Simulation summary

1. β-ZrF4(100) slab with one ZrF4 unit added, reaction Zr* + 4 F* + NH3(g) → ZrF3(NH2)(g) + HF(g) at the added Zr atom (originally bonded to 6 F), surface area of 1.54 nm² per cell: HSE06-D3(BJ)//r2SCAN+rVV10 (remark: r2SCAN+rVV10 missed its lab check on which materials etch) overall reaction energy per removed atom 2.81 eV
2. HfF4(-111), reaction Hf* + 4 F* + 4 C2H6(g) → Hf vacancy + Hf(C2H5)4(g) + 4 HF(g) at a top Hf atom (originally bonded to 6 F), 1.78 nm² cell: RPBE//r2SCAN+rVV10 (remark: r2SCAN+rVV10 missed its lab check on which materials etch) overall reaction energy per removed atom 11.30 eV
3. alpha-AlF3 (01-12), 6-fold coordinated site, reaction Al* + 3 F* + 2 Hacac(g) → Al vacancy + AlF(acac)2(g) + 2 HF(g) at a top Al atom (originally bonded to 6 F), surface area of 1.92 nm² per cell: rev-vdW-DF2//r2SCAN+rVV10 (remark: r2SCAN+rVV10 missed its lab check on which materials etch) overall reaction energy per removed atom 3.95 eV
4. SnF4(001), reaction Sn* + 4 F* + 2 CF3COOH(g) → Sn vacancy + SnF2(CF3COO)2(g) + 2 HF(g) at a top Sn atom (originally bonded to 6 F), 1.65 nm² cell: rev-vdW-DF2//r2SCAN+rVV10 (remark: r2SCAN+rVV10 missed its lab check on which materials etch) overall reaction energy per removed atom 3.05 eV